crystal  space group  case  theory  theoretical band gap [eV]
Hg3SnS4  Pm-3m  on the lattice of Pb3SnS4  hybrid DFT (HSE06)  0.00
BSe  #194  -  HSE12s  0.00
half-Heusler BiNiY  -  +2% biaxial strain in the (001) plane  HSEsol  0.18
RbLiPbF6  P312  -  evGW@r2SCAN  8.82